Q: What does hybrid DFT (HSE06) give for Zr on Al's site next to interstitial H in alpha-Al2O3 in R-3c (charge -2, spin 1, about C3 symmetry, nucleus: O with 4 Al at 1.84 to 2.00 Å, 3.21 Å from the atom with the most spin, mean of 3 alike)?
A: The ¹⁷O A_iso is -9.34 MHz, the ¹⁷O anisotropic hfi parameter (A∥ − a)/2 is -0.85 MHz, the ¹⁷O CQ is 2.25 MHz, the EFG asymmetry parameter η is 0.44, the ∫(ρ↑ − ρ↓) dV over the atom's Voronoi cell is 0.026 electrons and the site-projected net spin of s character (PAW sphere) is 0.002 electrons.

Task: estimate the rev-vdW-DF2//r2SCAN+rVV10 result for the reaction In-O-H* + Zr(NMe2)4 → In-O-Zr(NMe2)3* + HNMe2 (next cycle's ligand exchange; following O-H* + InMe3 → O-InMe2* + CH4 and then O-InMe2* + H2O → O-InMe(OH)* + CH4 and then O-InMe(OH)* + H2O → O-In(OH)2* + CH4; the grafted In is bonded to one O and one OH of the surface) on SiO2(101) (α-cristobalite, 4.9 single silanols/nm²) (cell area 1.63 nm²) (remark: r2SCAN+rVV10 missed its lab check on barriers; a barrierless path may exist; a lower path may exist; the starting surface has a lower form).
Answer: activation energy from the adsorbed state 0.41 eV, E(TS) − E(separated reactants) -1.66 eV, Ea,rev (from adsorbed products) 1.06 eV and overall activation energy (maximum energy increase from any state to any later state, including desorption) 1.35 eV

Task: estimate the r2SCAN+rVV10 result for the reaction Ta-O + HCl → Ta-Cl + H-O of one molecule with one Ta-O bond in Ta2O5 in non-crystalline form (for one 1.89 Å Ta–O bond chosen for its low-energy transition state, attacked Ta coordinated by 5 O, leaving O by 2 Ta, Ta–O–Ta angle 160°) (remark: a learned potential made the glass; rough, as the saddle's unstable mode wasn't resolved; the attacked bond doesn't fully break; a higher saddle may lie on the way).
Answer: zero-point vibrational energy (ZPVE) correction to the saddle-point energy relative to the free molecule and the gas-free glass 0.01 eV

Task: estimate the CCSD(T)//ωB97X-D3(BJ) result for the gas-phase ion-pair formation e⁻ + GeMe3(NMe2) → GeMe2(NMe2)⁺ + CH3⁻ + e⁻ (remark: not checked against measurements).
Answer: thermochemical threshold Eth(0 K) 8.94 eV

Task: estimate the PW6B95-D3(BJ)//ωB97X-D3(BJ) result for the reactant complex of the gas-phase abstraction Mo((CH3)3CN)2Cl2 + CH3 → Mo((CH3)3CN)2Cl + CH3Cl (2S+1 = 2) (remark: not checked against measurements).
Answer: ΔH(298 K) relative to separated reactants -8.8 kJ/mol

Task: estimate the r2SCAN+rVV10//rev-vdW-DF2 result for the reaction (CH3)2NNH2* → N(CH3)2* + NH2* on Rh(111) precovered with 1.3 hfac per nm² (1.57 nm² cell, hfac: hexafluoroacetylacetonate) (remark: the same calculation in rev-vdW-DF2 missed its lab check on clean surfaces' barriers; any barrier to entering the layer is left out; the slab's lower magnetic state isn't used).
Answer: ETS − E(gas-phase reactant) -1.76 eV

Task: estimate the harmonic transition-state theory on RPBE//rev-vdW-DF2 result for the elementary step SiHN(CH2CH(CH3)(O))(CH3)2* → SiH* + dmap* over Ni(111) (dmap: 1-dimethylamino-2-propoxide).
Answer: decadic logarithm of the forward rate coefficient in s⁻¹ at 200 °C 12.3, decadic logarithm of the forward rate coefficient in s⁻¹ at 300 °C 12.5, decadic logarithm of the forward rate coefficient in s⁻¹ at 400 °C 12.6 and base-10 logarithm of the per-site reverse rate constant in s⁻¹ at 300 °C and unit coverages 10.6

Task: estimate the transition-state theory on ωB97M-V//r2SCAN+rVV10 result for the ligand transfer F* + SiCl4 → Cl* + SiFCl3, which hands Cl to a top In atom (originally bonded to 6 F; already with 2 Cl in place of as many F) on InF3(01-12) (1.17 nm² cell) (remark: r2SCAN+rVV10 missed its lab check on barriers; a higher saddle may lie on the way; the saddle covers only a later part of the step).
Answer: log10 of the rate in s⁻¹ at which a free site reacts over the barrier with the gas at 1 Torr, 150 °C -10.2, log10 of the rate in s⁻¹ at which a free site reacts over the barrier with the gas at 1 Torr, 250 °C -8.0, log10 of the rate in s⁻¹ at which a free site reacts over the barrier with the gas at 1 Torr, 350 °C -6.5, log10 of the unimolecular rate constant in s⁻¹ at 150 °C, adsorbed state to transition state -3.4, log10 of the unimolecular rate constant in s⁻¹ at 250 °C, adsorbed state to transition state -0.3 and log10 of the unimolecular rate constant in s⁻¹ at 350 °C, adsorbed state to transition state 1.8

Task: estimate the RPBE on r2SCAN geometries result for the Mg(Hf) defect in hafnium monocarbide in Fm-3m, cubic (rich limits from the elemental reference phases or the onset of spontaneous vacancy formation, neglecting secondary compound phases) (remark: not checked against measurements).
Answer: Mg impurity formation energy in the Hf-rich limit, referenced to bulk Mg 3.59 eV and Mg impurity formation energy in the C-rich limit, referenced to bulk Mg 2.47 eV

Task: estimate the r2SCAN+rVV10 result for a free-standing (01-12) film of 8 cation layers cut from α (corundum, R-3c) Al2O3 (indexed on a 4.8 × 4.8 × 13.0 Å cell, 2×2 cell, bare, doped with 2 Mg for Al and 1 O vacancy per 97 Å² cell, dopants in the outermost cation layer) (remark: not checked against measurements).
Answer: effective coordination number averaged over Mg sites 3.75, avg. bond length (Mg) 1.949 angstrom, mean QTAIM charge of Mg 1.67 e, Mg–Mg nearest-neighbour separation 3.78 angstrom, minimum distance r_min from Mg to the O vacancy site 1.99 angstrom and average change in the vectors between bonded atoms far from any dopant 0.00 angstrom

Task: estimate the RPBE on r2SCAN geometries result for the recoil ejection of NH from the surface of initially bare β-Si3N4(10-10), then modified (added HF: 0.8 per nm²) (recoil group: whole NH, direction: outward normal, N-Si bonds to surface: 2, depth of group's N below highest atom: 2.06 Å, cell: 1.32 nm², temperature: 0 K) (remark: not checked against measurements).
Answer: unrelaxed removal energy of neutral NH (all atoms fixed) 6.30 eV

Q: What does ωB97X-V give for the reactant complex of the gas-phase ligand exchange Mo(N(CH3)2)4 + Al(CH3)3 → Mo(N(CH3)2)3(CH3) + Al(N(CH3)2)(CH3)2 (in the singlet electronic state) (remark: spin-contaminated)?
A: The Al-N internuclear distance for the bond formed in going from reactants to products is 1.99 angstrom and the MBO of the Al–N bond that forms in the reaction is 0.47.

Q: What does RPBE give for Mg3 cluster adsorbed on clean TiC(100) (putative global minimum, unreacted with the surface) (remark: the same calculation in r2SCAN+rVV10 missed its lab check)?
A: The energy gain per atom on clustering of isolated adatoms (positive if clustering is favorable) is 0.47 eV, the energy cost of splitting off one atom as an isolated adatom is 0.76 eV, the excess energy per atom relative to the bulk metal is 0.40 eV and the per-atom atomization energy of the supported cluster, to free atoms and the bare surface is 0.93 eV.

Q: What does HSE06 on r2SCAN geometries give for an O vacancy holding one H (charge 0; as H on metal; the missing O was bonded to 2 Ga and 2 Zn; nearest metals Ga at 1.7 Å, Ga at 1.9 Å, Zn at 2.2 Å, Zn at 2.4 Å and Zn at 3.5 Å) in amorphous oxide of Ga and Zn in the atomic ratio 1:1 (remark: not checked against measurements; a learned potential made the glass; this form is never the stable one in HSE06)?
A: The second-moment width √M2 of the full In, Ga and H ESR hyperfine envelope is 90.2 mT, the RMS field spread σB of the whole In, Ga and H EPR hyperfine pattern about its center of gravity (largest single-nucleus contribution excluded) is 12.1 mT and the spin participation number divided by the number of atoms in the cell (N ≈ 160) is 0.040.

Task: estimate the DFT (r2SCAN) result for an O atom (bonded to 1 In and 2 Zn; 2.89 Å from the defect) at interstitial H (charge +1; as a hydroxyl; nearest metals Zn at 2.5 Å, Zn at 2.5 Å, In at 2.7 Å, In at 2.7 Å and In at 2.7 Å) in amorphous In-Ga-Zn-O (In:Ga:Zn = 1:1:2) (remark: such values missed their lab check; a learned potential made the glass; includes a lasting rearrangement of the glass).
Answer: nuclear quadrupole coupling constant C_Q of ¹⁷O 5.44 MHz and EFG asymmetry parameter η 0.81

Q: What does r2SCAN+rVV10 give for a surface O atom (bonded to 3 In, and to Mg of the adsorbate; 0.4 Å below the adsorbate-free surface's top heavy atom) beside the adsorbed product of the step O-H* + MgCp2 → O-Mg(C5H5)* + CpH on bixbyite (Ia-3) In2O3 with a hydroxylated (111) face carrying bridging OH at an areal density of 3.4 nm⁻² (coverage = 0.56/nm2) (remark: the product may have lower forms)?
A: The length of the shortest oxygen–indium bond is 2.14 angstrom, the d_max(O–In) is 2.29 angstrom and the d(O–Mg_ads) is 1.94 angstrom.